First-principles data

We ran r2SCAN+rVV10 on HfNBr (Pmmn) and found that its elastic constant (C11) is 183 GPa, its elastic constant (C12) is 53.9 GPa, its elastic constant (C13) is 12.5 GPa, its elastic constant (C22) is 178 GPa, its elastic constant (C23) is 15.0 GPa and its elastic constant (C33) is 32.0 GPa.
When CuRuTeO6 (C2/c) is calculated with DFT (r2SCAN), the magnetisation is 0.35 T and the spin polarisation at Fermi level is -100 %.